* HfNi3 [Pm-3m], same cell size and shape as HfIr3: GGA-PBEsol (remark: doubtful: the average over energy may be far from the value at the Fermi level itself, and can even change the other way) mean density of states in a window of roughly ±0.2 eV centred on E_F 0.626 states/eV per atom
* CaNiRuSi2 [I-4m2]: WC mean density of states in a window of roughly ±0.2 eV centred on E_F 0.385 states/eV per atom
* KSrTi2O6 [P4/mmm]: r²SCAN mean density of states in a window of roughly ±0.2 eV centred on E_F 0.448 states/eV per atom
* TaV3In2C2 [P3m1]: GGA-PBEsol mean density of states in a window of roughly ±0.2 eV centred on E_F 0.626 states/eV per atom, G_Hill 111.7 GPa, modulus of elasticity (Hill average) 275.8 GPa, stiffness matrix element C11 323.1 GPa, stiffness matrix element C12 83.61 GPa, stiffness matrix element C13 113.9 GPa
* Hf2TiTe6 [P-3m1], (0001) plane strained biaxially by +2%, remaining dimensions unchanged: optB88-vdW mean density of states in a window of roughly ±0.2 eV centred on E_F 0.382 states/eV per atom
* VNi2Zn [P4/mmm]: HSE mean density of states in a window of roughly ±0.2 eV centred on E_F 0.393 states/eV per atom, average Fermi velocity 5.487 10⁵ m/s, G_Hill 88.17 GPa, modulus of elasticity (Hill average) 228.8 GPa, stiffness matrix element C11 351.8 GPa, stiffness matrix element C12 81.91 GPa
* Y2CuAgC [P4/mmm]: optB88-vdW mean density of states in a window of roughly ±0.2 eV centred on E_F 0.730 states/eV per atom
* PdCuGa4 [P4/mmm]: GGA-PBEsol (remark: doubtful: two programs disagree under PBEsol) mean density of states in a window of roughly ±0.2 eV centred on E_F 0.313 states/eV per atom, isotropically averaged Drude plasma energy 7.747 eV, in-plane Drude plasma frequency 7.912 eV, ħω_p,c 7.404 eV, direction-averaged resistivity scaling figure of merit (ρ_0λ) 9.013 10⁻¹⁶ Ω m², in-plane ρλ product 8.688 10⁻¹⁶ Ω m²